crystal	symmetry	case	theory	volume [Å³/atom]
Sn6S5Se	Amm2	at 1 GPa	GGA-PBEsol	23
TiVSi2	Pmmm	-	GGA-PBE	14